{"formula": "monoclinic ZrTa2C3 (zirconium tantalum carbide)", "sg": "#15", "case": "(0 1 0) surface, 9.6 Å thick film", "xc": "DFT (PBEsol)", "surface energy [J/m²]": 3.42}
{"formula": "orthorhombic YPt2Si (yttrium platinum silicide)", "sg": "#62", "case": "(1 0 0) surface, 3.6 Å thick film", "xc": "r2SCAN meta-GGA", "surface energy [J/m²]": 1.69}
{"formula": "tetragonal V-Mo compound V4Mo5", "sg": "#139", "case": "(1 0 0) surface, 9.1 Å thick film", "xc": "r2SCAN+SOC", "surface energy [J/m²]": 3.51}
{"formula": "rhombohedral Sc4S (scandium sulfide)", "sg": "#166", "case": "(10-11) surface, 11.7 Å thick film", "xc": "HSE06 hybrid DFT", "remark": "doubtful: it includes the strain energy of another functional's geometry", "surface energy [J/m²]": 1.06}
{"formula": "rhombohedral K4ZnSb2 (potassium zinc antimonide)", "sg": "#166", "case": "(11-20) surface, 14.8 Å thick film", "xc": "r2SCAN+rVV10", "surface energy [J/m²]": 0.34}
{"formula": "hexagonal CaLaNi4Ge2 (calcium lanthanum nickel germanide)", "sg": "#187", "case": "(11-20) surface, 8.1 Å thick film", "xc": "HSEsol", "remark": "doubtful: it includes the strain energy of another functional's geometry", "surface energy [J/m²]": 1.52}
{"formula": "rhombohedral Sc-Ir-Cu-In compound Sc4IrCu2In", "sg": "#166", "case": "(11-20) surface, 4.6 Å thick film", "xc": "DFT (PBEsol)", "surface energy [J/m²]": 1.31}
{"formula": "Hg5SeTe4", "sg": "Cm", "case": "(010) surface, 4.6 Å film", "xc": "PBEsol+D3", "remark": "doubtful: it includes the strain energy of another functional's geometry", "surface energy [J/m²]": 0.34}
{"formula": "tetragonal Y-Au-Ga compound YAu2Ga2", "sg": "#129", "case": "(1 0 0) surface, 8.5 Å thick film", "xc": "r2SCAN+SOC", "remark": "doubtful: it includes the strain energy of another functional's geometry", "surface energy [J/m²]": 1.14}
{"formula": "cubic Mo-Co-Ga compound MoCoGa", "sg": "#216", "case": "(1 1 0) surface, 5.9 Å thick film", "xc": "HSE06 hybrid DFT", "remark": "doubtful: it includes the strain energy of another functional's geometry", "surface energy [J/m²]": 2.75}
{"formula": "ZrTiAg", "sg": "I4mm", "case": "(100) surface, 9.3 Å film", "xc": "HSE06 hybrid DFT", "remark": "doubtful: it includes the strain energy of another functional's geometry", "surface energy [J/m²]": 1.92}
{"formula": "rhombohedral SrBaNCl", "sg": "#160", "case": "(11-20) surface, 15.7 Å thick film", "xc": "PET-OMAD-S (machine-learned potential)", "surface energy [J/m²]": 0.57}
{"formula": "VMoAs4", "sg": "Cm", "case": "(010) surface, 9.8 Å film", "xc": "optB86b-vdW", "remark": "doubtful: it includes the strain energy of another functional's geometry", "surface energy [J/m²]": 1.64}
{"formula": "tetragonal Ba2NiO4 (barium nickel oxide)", "sg": "#139", "case": "(0 0 1) surface, 6.4 Å thick film", "xc": "r2SCAN meta-GGA", "surface energy [J/m²]": 0.34}
{"formula": "Zr3Te", "sg": "P4/mmm", "case": "(110) surface, 5.2 Å film", "xc": "HISS", "remark": "doubtful: it includes the strain energy of another functional's geometry", "surface energy [J/m²]": 1.38}
{"formula": "Zr5Ru", "sg": "C2/m", "case": "(100) surface, 5.1 Å film", "xc": "r2SCAN meta-GGA", "surface energy [J/m²]": 1.61}